Simulation summary

Within r²SCAN, YGa$_3$ (space group P6$_3$/mmc, no. 194) is found to have a calculated band gap of 0.00 eV.